First-principles data

At the r²SCAN + T-matrix and Boltzmann transport level, the point defect As_Ga in cubic gallium phosphide (uncharged) (remark: this method missed its lab check) shows a phonon thermal conductivity at room temperature and a defect density of 1 × 10¹⁷ cm⁻³ of 101 W/mK, a κph (T = 300 K, n_def = 1 × 10¹⁸ cm⁻³) of 84.7 W/mK, a phonon contribution to the thermal conductivity at room temperature with 1 × 10¹⁹ defects per cm³ of 54.3 W/mK, a κ_latt(300 K) at a defect concentration of 1×10²⁰ cm⁻³ of 27.4 W/mK and a kL (300 K, defect conc. 1e21 cm⁻³) of 9.87 W/mK.